{"formula": "aqueous [LaCl2(OH)(H2O)4]", "case": "pentagonal bipyramidal, singlet", "xc": "B3LYP-D4/C-PCM with 12 explicit outer waters", "d_avg(La–Cl) [Å]": 3.045, "mean bond length ⟨La–OH⟩ [Å]": 2.355, "average La–O distance to the coordinated water molecules [Å]": 2.629, "total number of HBs donated to the outer solvating waters": 7, "number of HOH···solute hydrogen bonds from the outer waters": 8}